According to HSE06, Y4SiSe3 in I4/mmm has a density of electronic states g(E) within roughly 0.4 eV on either side of the Fermi level of 0.293 states/eV per atom.

According to GGA-PBEsol, La5TlSe2S2 in Cm has a density of electronic states g(E) within roughly 0.4 eV on either side of the Fermi level of 0.505 states/eV per atom and an energy relative to the composition-weighted average of La5TlSe4 and La5TlS4 in their I4/m forms of 5.976 meV per atom.